amorphous SiO2 with 4.1 OH groups/nm², surface O atom (bonded to H and Si, and to Hf of the adsorbate; donating an H bond to O; 1.3 Å below the adsorbate-free surface's top heavy atom; one of 2 alike) beside intact adsorbed HfCl4, areal coverage of 0.69 per square nanometer | r2SCAN ΔSCF on r2SCAN+rVV10 geometries (remark: its lab check passed, but had no case like this; one small patch, and a learned potential made the glass; the surface is metastable, as it has a lower form) | O 1s binding energy (referenced to the vacuum level of the adsorbate-free surface, calibrated to one measured line): 539.11 eV | oxygen 1s core-electron binding energy shift (ΔCEBE) from the same level in the substrate: 0.90 eV | initial-state contribution to the O 1s core-level shift relative to the substrate peak: 0.89 eV | final-state component of the O 1s CLS (referenced to the substrate line): 0.01 eV